First-principles data

crystal; symmetry; theory; result
RbVO2(SO4)·3H2O; P2_1, No. 4; r2SCAN+SOC; "energy separation of the spin-split valence bands 3 meV; conduction-band spin splitting 0.00 meV"
Zn2SiO4; Pbca; r2SCAN+SOC; "energy separation of the spin-split valence bands 0.00 meV; valence-band spin-splitting constant 0.00 eV Å; conduction-band spin splitting 0.00 meV; conduction band spin splitting parameter αc 0.00 eV Å"
C8H4Cl2N2; C2/c, No. 15; r2SCAN+SOC; "energy separation of the spin-split valence bands 0.00 meV; valence-band spin-splitting constant 0.00 eV Å; conduction-band spin splitting 0.00 meV; conduction band spin splitting parameter αc 0.00 eV Å"
NaCa2ReO6; P21/c; r2SCAN+SOC; "energy separation of the spin-split valence bands 0.00 meV; valence-band spin-splitting constant 0.00 eV Å; conduction-band spin splitting 0.00 meV; conduction band spin splitting parameter αc 0.00 eV Å"
Ag2CdTiS4; I-42m; r2SCAN+SOC; "energy separation of the spin-split valence bands 14 meV; valence-band spin-splitting constant 0.22 eV Å; conduction-band spin splitting 0.00 meV"
ordered SrZr0.75Ti0.25O3; P-1, No. 2; r2SCAN+SOC; "energy separation of the spin-split valence bands 0.00 meV; valence-band spin-splitting constant 0.00 eV Å; conduction-band spin splitting 0.00 meV; conduction band spin splitting parameter αc 0.00 eV Å"
Ba2GeP2; P2_1/c, No. 14; r2SCAN+SOC; "energy separation of the spin-split valence bands 0.00 meV; valence-band spin-splitting constant 0.00 eV Å; conduction-band spin splitting 0.00 meV; conduction band spin splitting parameter αc 0.00 eV Å"
AgK2RbF4; Cmcm, No. 63; r2SCAN+SOC; "energy separation of the spin-split valence bands 0.00 meV; valence-band spin-splitting constant 0.00 eV Å; conduction-band spin splitting 0.00 meV; conduction band spin splitting parameter αc 0.00 eV Å"
InNaK2I4; P2/m, No. 10; r2SCAN+SOC; "energy separation of the spin-split valence bands 0.00 meV; valence-band spin-splitting constant 0.00 eV Å; conduction-band spin splitting 0.00 meV; conduction band spin splitting parameter αc 0.00 eV Å"
paraelectric monopotassium phosphate; -; r2SCAN+SOC; "energy separation of the spin-split valence bands 12 meV; conduction-band spin splitting 0.00 meV"
lithium aluminum iodide (LiAlI4); I-4, No. 82; r2SCAN+SOC; "energy separation of the spin-split valence bands 0.00 meV; valence-band spin-splitting constant 0.07 eV Å; conduction-band spin splitting 0.00 meV"
cubic perovskite HgCsF3; Pm-3m, No. 221; r2SCAN+SOC; "energy separation of the spin-split valence bands 0.00 meV; valence-band spin-splitting constant 0.00 eV Å; conduction-band spin splitting 0.00 meV; conduction band spin splitting parameter αc 0.00 eV Å"
Mg3Ag2Cl8; C2/m, No. 12; r2SCAN+SOC; "energy separation of the spin-split valence bands 0.00 meV; valence-band spin-splitting constant 0.00 eV Å; conduction-band spin splitting 0.00 meV; conduction band spin splitting parameter αc 0.00 eV Å"
PuAcLiO6; P312, No. 149; r2SCAN+SOC; "energy separation of the spin-split valence bands 230 meV; conduction-band spin splitting 44 meV; conduction band spin splitting parameter αc 0.18 eV Å"
YNa2SbSe4; P2/m, No. 10; r2SCAN+SOC; "energy separation of the spin-split valence bands 0.00 meV; valence-band spin-splitting constant 0.00 eV Å; conduction-band spin splitting 0.00 meV; conduction band spin splitting parameter αc 0.00 eV Å"
Ba3AsN; Pnma, No. 62; r2SCAN+SOC; "energy separation of the spin-split valence bands 0.00 meV; valence-band spin-splitting constant 0.00 eV Å; conduction-band spin splitting 0.00 meV; conduction band spin splitting parameter αc 0.00 eV Å"
C14H14N4; P-1; r2SCAN+SOC; "energy separation of the spin-split valence bands 0.00 meV; valence-band spin-splitting constant 0.00 eV Å; conduction-band spin splitting 0.00 meV; conduction band spin splitting parameter αc 0.00 eV Å"
(H3O)BePO4; Pna21; r2SCAN+SOC; "energy separation of the spin-split valence bands 0.00 meV; conduction-band spin splitting 0.00 meV"
Sr5Al2As6; Pbam; r2SCAN+SOC; "energy separation of the spin-split valence bands 0.00 meV; valence-band spin-splitting constant 0.00 eV Å; conduction-band spin splitting 0.00 meV; conduction band spin splitting parameter αc 0.00 eV Å"
La2SiAt2; P-3m1, No. 164; r2SCAN+SOC; "energy separation of the spin-split valence bands 0.00 meV; valence-band spin-splitting constant 0.00 eV Å; conduction-band spin splitting 0.00 meV; conduction band spin splitting parameter αc 0.00 eV Å"
Cs2HF; R-3m, No. 166; r2SCAN+SOC; "energy separation of the spin-split valence bands 0.00 meV; valence-band spin-splitting constant 0.00 eV Å; conduction-band spin splitting 0.00 meV; conduction band spin splitting parameter αc 0.00 eV Å"
AgYSrS3; Pnma, No. 62; r2SCAN+SOC; "energy separation of the spin-split valence bands 0.00 meV; valence-band spin-splitting constant 0.00 eV Å; conduction-band spin splitting 0.00 meV; conduction band spin splitting parameter αc 0.00 eV Å"
barium disilicate (BaSi2O5); Pnma, No. 62; r2SCAN+SOC; "energy separation of the spin-split valence bands 0.00 meV; valence-band spin-splitting constant 0.00 eV Å; conduction-band spin splitting 0.00 meV; conduction band spin splitting parameter αc 0.00 eV Å"
SnThLi2S4; P2/m, No. 10; r2SCAN+SOC; "energy separation of the spin-split valence bands 0.00 meV; valence-band spin-splitting constant 0.00 eV Å; conduction-band spin splitting 0.00 meV; conduction band spin splitting parameter αc 0.00 eV Å"
HgSnCl2; R-3m; r2SCAN+SOC; "energy separation of the spin-split valence bands 0.00 meV; valence-band spin-splitting constant 0.00 eV Å; conduction-band spin splitting 0.00 meV; conduction band spin splitting parameter αc 0.00 eV Å"
Sr3Sc2O5Se; P4/mmm; r2SCAN+SOC; "energy separation of the spin-split valence bands 0.00 meV; valence-band spin-splitting constant 0.00 eV Å; conduction-band spin splitting 0.00 meV; conduction band spin splitting parameter αc 0.00 eV Å"
C13H17N7O; P-1, No. 2; r2SCAN+SOC; "energy separation of the spin-split valence bands 0.00 meV; valence-band spin-splitting constant 0.00 eV Å; conduction-band spin splitting 0.00 meV; conduction band spin splitting parameter αc 0.00 eV Å"
Rb3NaBe2H8; P-3m1; r2SCAN+SOC; "energy separation of the spin-split valence bands 0.00 meV; valence-band spin-splitting constant 0.00 eV Å; conduction-band spin splitting 0.00 meV; conduction band spin splitting parameter αc 0.00 eV Å"
PdPbTeO6; P-31c, No. 163; r2SCAN+SOC; "energy separation of the spin-split valence bands 0.00 meV; valence-band spin-splitting constant 0.00 eV Å; conduction-band spin splitting 0.00 meV; conduction band spin splitting parameter αc 0.00 eV Å"
Ge3S2Cl2; C2/m, No. 12; r2SCAN+SOC; "energy separation of the spin-split valence bands 0.00 meV; valence-band spin-splitting constant 0.00 eV Å; conduction-band spin splitting 0.00 meV; conduction band spin splitting parameter αc 0.00 eV Å"
RuSe2Br6; C2/m, No. 12; r2SCAN+SOC; "energy separation of the spin-split valence bands 0.00 meV; valence-band spin-splitting constant 0.00 eV Å; conduction-band spin splitting 0.00 meV; conduction band spin splitting parameter αc 0.00 eV Å"
TiPtS4; C2/m, No. 12; r2SCAN+SOC; "energy separation of the spin-split valence bands 0.00 meV; valence-band spin-splitting constant 0.00 eV Å; conduction-band spin splitting 0.00 meV; conduction band spin splitting parameter αc 0.00 eV Å"